HSE06 on r2SCAN geometries gives an O atom (bonded to 1 In and 2 Ga; 3.20 Å from the defect) at an O vacancy (charge 0; the missing O was bonded to 1 In, 2 Ga and 1 Zn; nearest metals Ga at 1.6 Å, In at 2.1 Å, Ga at 2.2 Å, Zn at 2.5 Å and Ga at 2.9 Å) in amorphous InGaZnO4 with a low mass density of 4.75 g cm⁻³ (remark: such values missed their lab check; a learned potential made the glass) a C_Q (e²qQ/h) of ¹⁷O of 5.25 MHz.